Calculated properties

Calculations on Cs₂RbVOF₅ (#107) with r²SCAN+U yield a volume per atom of 19.4 Å^3/atom.
Calculations on Cs2GeO2 (P-1) with r²SCAN+rVV10 yield a distance to the convex hull of 64 meV per atom, an energy of cohesion of 3.87 eV/atom and a density ρ of 4.89 g cm⁻³.